Simulation summary

ωB97X-D3(BJ) run on gaseous Ti(CH2tBu)Cl3, name: trichloro(neopentyl)titanium finished: charge on the Ti atom from Hirshfeld population analysis (HPA) = 0.43 e, Hirshfeld charge on the neopentyl ligand = 0.00 e, per-atom Cl Hirshfeld charge = -0.14 e